Computed values

formula; case; theory; remark; result
cubic Ti2C (111) covered by cubic MgAg (111); -; r2SCAN+rVV10; -; "work of separation 2.92 J/m²; shortest distance across 2.68 Å; contact potential -0.87 eV"
InGaAs2 (001) contacted by Nb6C5; -; r2SCAN with HSE06 band edges; this method failed its lab check; "electron barrier -0.18 eV; hole barrier 0.70 eV"
NiSi2(001)/Si(001), O interstitial at the interface; sheet concentration of 0.84×10¹⁴ atoms/cm²; r²SCAN; "an idealized interface; this method failed its lab check"; "segregation energy (from the interior of Si) -0.16 eV; segregation energy (from the interior of NiSi2) -1.83 eV; shift of the electron barrier (doped less clean) 0.04 eV"
AlSb (001) contacted by Li; -; r²SCAN; -; interface energy -2.10 J/m²
Ni (001)–LiGaO2 (010) (β-NaFeO2 structure) interface; -; r2SCAN+rVV10; this method failed a lab check: a work of adhesion's change between two substrates; "work of separation 1.83 J/m²; work of adhesion (at most twice the metal's surface energy) 1.83 J/m²; contact angle 112 degrees"
Pnma YScO3(100) on F-43m BP(110); -; r2SCAN+rVV10; -; "work of separation 1.78 J/m²; shortest distance across 1.47 Å; interface dipole -2.10 eV"
AlGaN2 (000-1) contacted by YSn3; -; r²SCAN; -; interface energy 0.43 J/m²
Bi in place of Si at the interface of C54-TiSi2(010) on Si(001); 1.35×10¹⁴ per cm²; r²SCAN; "an idealized interface; this method failed its lab check"; "electron barrier 0.18 eV; hole barrier 0.60 eV"
orthorhombic Rh2O3 (100) covered by cubic ZnS (100); -; r2SCAN+rVV10; -; "work of separation 1.99 J/m²; shortest distance across 2.01 Å; interface dipole -0.23 eV"
monoclinic Y2Si2O7 (010) covered by cubic CdTe (110); -; r2SCAN+rVV10; -; "work of separation 0.64 J/m²; shortest distance across 2.27 Å; interface dipole 2.07 eV"
tetragonal Ba2PbO4 (001) covered by cubic YSb (100); -; r2SCAN+rVV10; this method failed a lab check: work of separation; work of separation 1.65 J/m²
rhombohedral NaHF2 (11-20) covered by cubic LaRh2 (110); -; r2SCAN+rVV10; this method failed a lab check: work of separation; work of separation 1.11 J/m²
Na interstitial at the interface between the Ge layer and the underlying Si0.25Ge0.75(001); sheet concentration of 1.59×10¹⁴ atoms/cm²; r²SCAN; the alloy is an ordered stand-in; "energy relative to the main interface site (as an interstitial, in the interior of Si0.25Ge0.75) -0.02 eV; energy relative to the main interface site (as an interstitial, in the interface) 0.00 eV; energy relative to the main interface site (as an interstitial, in the interior of Ge) 0.04 eV"
cubic Tm2O3 (110) covered by tetragonal ZrO2 (100); -; r2SCAN+rVV10; -; "work of separation 3.29 J/m²; shortest distance across 2.08 Å; interface dipole 0.88 eV"
film of orthorhombic Ca2SnO4 (010) on hexagonal SrP (10-10); -; r2SCAN+rVV10 with HSE06 band edges; -; "valence offset (film less substrate) -3.17 eV; conduction offset (film less substrate) 0.17 eV"
junction between K0.5Ag0.5Ta0.5Nb0.5O3 and CaZrO3 grown on CaZrO3(001); -; a dielectric-dependent hybrid+SOC; -; "hole barrier from the first layer into the second 0.700 eV; calculated first layer's gap 3.090 eV; calculated second layer's gap 6.155 eV"